ordered Cd₀.₇₅Zn₀.₂₅Te in Amm2, [100] axis strained uniaxially by +3%
functional: PBE0-1/3
lowest ω_opt(Γ) (< 0 if imaginary): 32.74 cm⁻¹

As2 S1 Se2 in R-3m, -1.5% equibiaxial strain in (0001)
functional: LDA
atomic volume: 20.7 Å³/atom

LaNiSb in F-43m, on the lattice of LuNiSb
functional: WC
calculated band gap: 0.50 eV

Ba1 Cu1 Sn1 in Imm2
functional: rev-vdW-DF2
calculated band gap: 0.00 eV